When HfMnSb2 (P-3m1) is calculated with r2SCAN meta-GGA, the bulk elastic modulus is 68 GPa.

We ran r2SCAN meta-GGA on La2Ir2Cu (Immm) and found that its bulk elastic modulus is 112 GPa.

We ran r2SCAN meta-GGA on CaRh3P2 (C2/m) and found that its bulk elastic modulus is 167 GPa.

When HfZr16Si7 (I422) is calculated with r2SCAN meta-GGA, the bulk elastic modulus is 123 GPa.

When TiRh3Zn2 (Cmmm) is calculated with r²SCAN+rVV10, the bulk elastic modulus is 212 GPa.

We ran r2SCAN meta-GGA on Sc4TiCo5 (P4/mmm) and found that its bulk elastic modulus is 111 GPa.

We ran r2SCAN meta-GGA on Mg2Cd2TeSe3 (C2) and found that its bulk elastic modulus is 47 GPa.

When Y3GaS2 (Cmcm) is calculated with r²SCAN+rVV10, the bulk elastic modulus is 91 GPa.

We ran r2SCAN meta-GGA on niobium diphosphide (NbP2) (C2/m) and found that its bulk elastic modulus is 160 GPa.

When Sr2Pd2Pt2P3 (I-4m2) is calculated with r2SCAN meta-GGA, the bulk elastic modulus is 118 GPa.

When Ag8In7TcTe8Se8 (C2) is calculated with r²SCAN+rVV10, the bulk elastic modulus is 49 GPa.

When Hf6Pd7Al16 (Fm-3m) is calculated with r²SCAN+rVV10, the bulk elastic modulus is 146 GPa.

We ran r2SCAN meta-GGA on LiCu2F5 (C2/c) and found that its bulk elastic modulus is 70 GPa.

When Zr2Ni3Si4 (Cmce) is calculated with r2SCAN meta-GGA, the bulk elastic modulus is 184 GPa.

We ran r²SCAN+rVV10 on K2SrCdSb2 (Pmc21) and found that its bulk elastic modulus is 27 GPa.

We ran r²SCAN+rVV10 on Rb6Na4Tl12Pb (Im-3) and found that its bulk elastic modulus is 19 GPa.